With BLYP, we obtain for Hf2AlTiC4 (Pmmm) (+1% uniaxial strain along [100]) a N(E) within ~0.2 eV of E_F of 0.334 states/eV per atom.
With PBE, we obtain for Li2PtCd (F-43m) a N(E) within ~0.2 eV of E_F of 0.314 states/eV per atom, a mean Fermi velocity ⟨v_F⟩ of 7.629 10⁵ m/s, a G_VRH of 11.71 GPa, an E_VRH of 33.17 GPa, a second-order elastic constant C11 of 67.73 GPa and a second-order elastic constant C12 of 65.35 GPa.
Calculations on TiPtSi2 (Pmmm) with r2SCAN yield a N(E) within ~0.2 eV of E_F of 0.519 states/eV per atom and a mean Fermi velocity ⟨v_F⟩ of 4.938 10⁵ m/s.
With PBEsol, we obtain for PbSi2 (P3m1) a N(E) within ~0.2 eV of E_F of 0.114 states/eV per atom, a G_VRH of 32.06 GPa, an E_VRH of 81.01 GPa, a second-order elastic constant C11 of 102.3 GPa, a second-order elastic constant C12 of 36.96 GPa and a second-order elastic constant C13 of 30.05 GPa.
With PBE+D3(BJ), we obtain for NbWO4 (P-6m2) (+1% biaxial strain in the (0001) plane) a N(E) within ~0.2 eV of E_F of 0.430 states/eV per atom, an energy difference ΔE with respect to the unstrained lattice of 4.409 meV atom⁻¹ and an average in-plane normal stress (+ tensile, − compressive) of 5.952 GPa.
Calculations on AgCuAl2 (P4mm) with LDA yield a N(E) within ~0.2 eV of E_F of 0.353 states/eV per atom.
With r2SCAN, we obtain for HfTaN2 (P-6m2) a N(E) within ~0.2 eV of E_F of 0.320 states/eV per atom and a mean Fermi velocity ⟨v_F⟩ of 4.933 10⁵ m/s.
With LDA, we obtain for TaNbMn4 (F-43m) a N(E) within ~0.2 eV of E_F of 1.728 states/eV per atom and a largest atomic spin magnetic moment of 0.002 Bohr magnetons.
With WC, we obtain for tetragonal CrB (I41/amd) (-1.5% uniaxial strain along [100]) a N(E) within ~0.2 eV of E_F of 0.511 states/eV per atom.
With PBEsol, we obtain for PtPb2 (I4/mmm) a N(E) within ~0.2 eV of E_F of 0.602 states/eV per atom and a mean Fermi velocity ⟨v_F⟩ of 7.540 10⁵ m/s.
With PBEsol, we obtain for Ta3Ge (Pm-3n) (on the lattice of Ta3Sn) a N(E) within ~0.2 eV of E_F of 1.102 states/eV per atom.
Calculations on δ-NiIn (Pm-3m) with LDA yield a N(E) within ~0.2 eV of E_F of 0.473 states/eV per atom and a mean Fermi velocity ⟨v_F⟩ of 7.074 10⁵ m/s.